Calculated properties

DFT (r2SCAN) predicts that Ti3FeIr2Ga2Al (Amm2) has a 3d orbital population per Ti atom (occupied states) of 2.8, a centroid of the occupied Ti 3d PDOS (E_F = 0) of -2.09 eV, a 3d orbital population per Fe atom (occupied states) of 6.8, a centroid of the occupied Fe 3d PDOS (E_F = 0) of -2.18 eV, a 5d orbital population per Ir atom (occupied states) of 8.0 and a centroid of the occupied Ir 5d PDOS (E_F = 0) of -3.24 eV. r2SCAN+rVV10 predicts that K2S5Se (P1) has a volume per atom of 30 Å³/atom. DFT (r2SCAN) gives Cu3RhSr4 (Pmm2) a mean Bader basin volume V_Bader of Sr of 22.9 Å³, a mean Bader basin volume V_Bader of Rh of 35.5 Å³ and a mean Bader basin volume V_Bader of Cu of 31.0 Å³. DFT (r2SCAN) predicts that NiTiZn5 (P4/mmm) has a volume per atom of 15 Å³/atom. GW (G₀W₀@r2SCAN) predicts that CrF2 (P21/c) has a computed minimum direct band gap of 4.35 eV, a computed band gap including spin-orbit coupling of 4.18 eV, an abs(E_VBM↑ − E_VBM↓) of 5.54 eV, an energy separation between the spin-up and spin-down conduction band minima of 0.20 eV, a quasi-particle pole strength at the valence band top of 0.68 and a quasiparticle renormalization factor Z at the CBM of 0.80. DFT (r2SCAN) gives N8NbY3Zr3 (R-3m) a d_NN(Nb–N) of 2.14 angstrom, a d_NN(Zr–N) of 2.27 angstrom and a d_NN(Y–N) of 2.39 angstrom. DFT (r2SCAN) gives PdPt3Ge2 (Pmc21) a Pd 4d PDOS at E_F (states/eV/Pd atom) of 0.11, a Pt 5d PDOS at E_F (states/eV/Pt atom) of 0.12, a Ge 4s PDOS at E_F (states/eV/Ge atom) of 0.042 and a Ge 4p PDOS at E_F (states/eV/Ge atom) of 0.17. DFT (r2SCAN) gives Ag3Cl2F (Cmc2_1) a computed energy gap of 1.0 eV. DFT (r2SCAN) predicts that Ag15Ca2In2 (R-3m) has a C_abs/V of a small sphere in water (400–700 nm) of 33 μm²/μm³ and a C_abs/V of a small sphere in water (700–1350 nm) of 1.7 μm²/μm³. r2SCAN+rVV10 predicts that C10H12Br2O2 (P-1) has a computed energy gap of 2.5 eV. r2SCAN shifted to the HSE06 gap gives CaP2Rh2 (P3_221) a n(E ⊥ c) at 589 nm of 4.42 and a real part of the refractive index for E ∥ c at 589 nm of 2.85. DFT (r2SCAN) predicts that Na2PbHgF8 (P2/m) has a conduction-band effective mass of 0.88 m₀. r2SCAN+rVV10 gives Cl6MgRu (P-31m) a basal-plane hole effective mass of 16 m₀ and a c-axis hole effective mass of 3.0 m₀. hybrid DFT (HSE06) gives As2Br6Cl3K3 (P-3m1) a computed energy gap of 2.6 eV. r2SCAN+U gives B2Ni5O10V (Pmc2_1) a G-modulus of 80.8 GPa, an elastic modulus of 212 GPa, a Poisson's coefficient ν of 0.31, a volumetric mass density of 5.22 g/cm3, a B of 189 GPa and a universal anisotropy index A^U of 0.81. DFT (r2SCAN) gives AgAu2InMg2Y3 (Amm2) an Im ε_inter at ħω = 3 eV of 8.7 and an Im ε_inter at ħω = 5 eV of 6.2. r2SCAN+rVV10 predicts that MnTeSe4 (C2/m) has a mean Bader basin volume V_Bader of Mn of 10.8 Å³, a mean Bader basin volume V_Bader of Te of 21.5 Å³ and a mean Bader basin volume V_Bader of Se of 28.3 Å³. DFT (r2SCAN) gives CuCrTaS4 (Imma) a slope of ln(magnetic moment) vs. ln(volume) of 0.57 and a B of 102 GPa. r2SCAN+rVV10 shifted to the HSE06 gap gives C6H10Cl6N4Sn (P2_1/c) a real part of the refractive index for E ∥ c at 589 nm of 1.68, an index of refraction for 589 nm light polarized perpendicular to the bc-plane of 1.83 and a n_b(589 nm) of 1.84. DFT (r2SCAN) predicts that C2DyKO6 (C2/c) has an elastic stiffness constant C46 of 4.9 GPa. hybrid DFT (HSE06) gives AlLi3Sb2 (Ibam) a computed minimum direct band gap of 0.98 eV, a computed band gap including spin-orbit coupling of 0.37 eV and a computed direct gap E_g,dir with spin-orbit coupling included of 0.91 eV. DFT (r2SCAN) predicts that O7Rh2Sc2 (Fd-3m) has a compression modulus of 222 GPa. r2SCAN+rVV10 predicts that Cu2La3Te7 (Ama2) has an E_f of -1.2 eV atom⁻¹. r2SCAN+SOC gives Ag2CdO4 (I41/amd) a spin splitting of the valence band of 0.00 meV, a valence-band spin-splitting coefficient α of 0.00 eV Å, a magnitude of the conduction-band spin splitting of 0.00 meV and a spin-splitting parameter α of the conduction band of 0.00 eV Å.